According to DFT (PBEsol), SrPd3Ga (P4/nmm) (remark: doubtful) has an optical constant k at λ = 589 nm of 3.243.

At the HSE06 hybrid DFT level, ZnCd7SeTe7 (Pmm2) (remark: doubtful) shows an optical constant k at λ = 589 nm of 0.231 and an optical constant k at λ = 193 nm of 1.868.

According to TPSS, HfScAs (Pmm2) (remark: doubtful) has an optical constant k at λ = 589 nm of 2.508.

At the r2SCAN meta-GGA level, V4GaPb (P4/mmm) (remark: doubtful: two programs disagree under PBEsol) shows an optical constant k at λ = 589 nm of 2.786.

According to r2SCAN meta-GGA, Cu3Au2Sn (C2) (remark: doubtful: two programs disagree under PBEsol) has an optical constant k at λ = 589 nm of 3.865 and a 193 nm refractive index of 1.375.

According to M08-HX, Na5AgAs2S8 (Pm) (remark: doubtful) has an optical constant k at λ = 589 nm of 0.000.

According to r2SCAN meta-GGA, Ca2AgCu3P4 (P-4m2) (remark: doubtful) has an optical constant k at λ = 589 nm of 1.113.

According to r2SCAN meta-GGA, Zn3Cd5SeTe7 (Pmm2) (remark: doubtful) has an optical constant k at λ = 589 nm of 0.256, a 193 nm refractive index of 1.804 and an optical constant k at λ = 193 nm of 2.228.

According to DFT (PBEsol), Zn6Cd2SeTe7 (Pmm2) (remark: doubtful) has an optical constant k at λ = 589 nm of 0.356 and an optical constant k at λ = 193 nm of 2.420.

According to r2SCAN meta-GGA, Fe_W in alpha-WO3 (P4/nmm) (doped with 12.5% iron) (remark: doubtful) has an optical constant k at λ = 589 nm of 0.304.

According to r2SCAN meta-GGA, TaTiNb4Ge4 (P4/m) (remark: doubtful: two programs disagree under PBEsol) has an optical constant k at λ = 589 nm of 3.206.

According to r2SCAN meta-GGA, InAlGa3Sb5 (Cm) (remark: doubtful) has an optical constant k at λ = 589 nm of 1.506.